{"compound": "Hg1 Ni2 Si1", "space_group": "P4/mmm", "system": "at a pressure of 8 GPa", "method": "DFT-PBE", "ΔV/V0 [%]": -5.038}
{"compound": "Sn2SSe3", "space_group": "P3m1", "system": "at 6 GPa", "method": "PBE+D3(BJ)", "ΔV/V0 [%]": -11.36}
{"compound": "chalcopyrite AgAlSe2", "system": "at a pressure of 6 GPa", "method": "DFT-PBE", "ΔV/V0 [%]": -8.760}
{"compound": "Co2 Ga3 Ir1", "space_group": "P4/mmm", "system": "at a pressure of 3 GPa", "method": "DFT-PBEsol", "ΔV/V0 [%]": -1.361}
{"compound": "O6 Pb2 Sb1 Sc1", "space_group": "P4/mmm", "system": "at a pressure of 4 GPa", "method": "DFT-PBE", "ΔV/V0 [%]": -2.636}
{"compound": "nitratine (NaNO3)", "space_group": "R-3c", "system": "at 3 GPa", "method": "DFT-PBE", "ΔV/V0 [%]": -8.968}
{"compound": "ordered W0.375Mo0.625N", "space_group": "P-6m2", "system": "at a pressure of 20 GPa", "method": "DFT-r2SCAN", "ΔV/V0 [%]": -4.638}
{"compound": "Hf1 O2 Pb1 S1", "space_group": "P4/mmm", "system": "at a pressure of 5 GPa", "method": "DFT-PBEsol", "ΔV/V0 [%]": -3.680}
{"compound": "As2 O6 Pb1", "space_group": "P-31m", "system": "at a pressure of 7.5 GPa", "method": "DFT-PBEsol", "ΔV/V0 [%]": -5.508}
{"compound": "ordered W0.5Mo0.5SSe", "space_group": "P3m1", "system": "at a pressure of 2 GPa", "method": "PBE+D3(BJ)", "ΔV/V0 [%]": -3.304}
{"compound": "K1 O2 S1 Ta1", "space_group": "P4/mmm", "system": "at a pressure of 10 GPa", "method": "DFT-PBE", "ΔV/V0 [%]": -6.276}
{"compound": "h-BN", "space_group": "P63/mmc", "system": "at a pressure of 1 GPa", "method": "rev-vdW-DF2", "ΔV/V0 [%]": -2.592}
{"compound": "La1 O6 Sb1 Sc2", "space_group": "R32", "system": "at a pressure of 8 GPa", "method": "DFT-r2SCAN", "ΔV/V0 [%]": -4.566}
{"compound": "B6P", "space_group": "R-3m", "system": "at 1.5 GPa", "method": "DFT-PBE", "ΔV/V0 [%]": -0.743}
{"compound": "Al2 Ca1 O6 Zr1", "space_group": "R32", "system": "at a pressure of 3 GPa", "method": "DFT-PBEsol", "ΔV/V0 [%]": -1.496}
{"compound": "Hf1 Si1 Sm1", "space_group": "I4/mmm", "system": "at a pressure of 4 GPa", "method": "DFT-PBE", "ΔV/V0 [%]": -5.366}